Computed values

[r2SCAN] Br₅IMoRb₂ (No. 107), neutral I-on-Br antisite defect (IBr) (5-fold site), 36-atom cell: mean radial displacement of the defect's first coordination shell (positive outward) = 0.057 Å, maximum atomic displacement in the host lattice = 0.100 Å
[r2SCAN] Cd5STe4 (Cm), neutral Cd vacancy (site 3 of 5), 30-atom cell: mean radial displacement of the defect's first coordination shell (positive outward) = -0.256 Å, maximum atomic displacement in the host lattice = 0.288 Å
[r2SCAN] N₃ZnZr₄ (No. 194), neutral Zn vacancy (VZn), 48-atom cell: mean radial displacement of the defect's first coordination shell (positive outward) = -0.022 Å, maximum atomic displacement in the host lattice = 0.068 Å
[r2SCAN] Ge₄Sn₃ (No. 2), neutral Sn vacancy (VSn) (site 3 of 3), 28-atom cell: mean radial displacement of the defect's first coordination shell (positive outward) = -0.716 Å, maximum atomic displacement in the host lattice = 2.299 Å